First-principles data

GeH2At2 in C2/m | hybrid DFT (HSE06) | calculated E_gap 2.1 eV
YCu2ScTe4 in P2/m, monoclinic | hybrid DFT (HSE06) | calculated E_gap 0.7 eV
NiPd2Cu in R-3m, rhombohedral | DFT (r2SCAN) | calculated E_gap 0.0 eV
MgCo4O8 in C2/m, monoclinic | hybrid DFT (HSE06) | calculated E_gap 2.4 eV
Rb2BaSnSe4 in I-42m | hybrid DFT (HSE06) | calculated E_gap 2.8 eV
sanguite (potassium copper trichloride) | hybrid DFT (HSE06) | calculated E_gap 3.0 eV
Na3Ag3CdBr8 in R-3m, rhombohedral | hybrid DFT (HSE06) | calculated E_gap 3.6 eV
Fr2KGaCl6 in Fm-3m, cubic | hybrid DFT (HSE06) | calculated E_gap 4.9 eV